Simulation summary

HSE run on c-BN, vacancy–C defect pair (V_N–C_B), charge +1, spin 1/2, about C3v symmetry, nucleus: B with 4 N at 1.56 to 1.57 Å, 5.25 Å from the atom with the most spin, mean of 3 alike finished: ¹¹B quadrupolar coupling constant CQ = 0.24 MHz, η = 0.29, net spin within the atom's Voronoi cell = 0.004 electrons, net s-electron spin within the atom's projector augmented-wave sphere = 0.001 electrons, p-orbital spin population in the atom's PAW sphere = 0.002 electrons